First-principles data

monoclinic W3Mo2S6Se4 in Cm, sheet, 2L by PET-OMat-S+D3(BJ) (machine-learned potential) -> cleavage energy 0.5 J/m^2
alpha-ZrNCl, sheet, 2L by rVV10 -> cleavage energy 0.3 J/m^2
monoclinic NbTeI3 in P2/c, sheet, 1L nanosheet by PET-MAD-S 1.6+D3(BJ) (machine-learned potential) -> cleavage energy 0.2 J/m^2
monoclinic Zr2TiS6 in C2/m, sheet, 1L nanosheet by r2SCAN+D3(BJ) -> cleavage energy 0.4 J/m^2